Within r2SCAN+rVV10, a free-standing (-111) film of 5 cation layers cut from monoclinic (P21/c) ZrO2 (with 4 HF taken up on each face per 44 Å² cell) (remark: not checked against measurements) is found to have a change from the bulk in the spacing between cation layers 2 and 3 (counted from the surface, mean of both faces) of 0.6 %.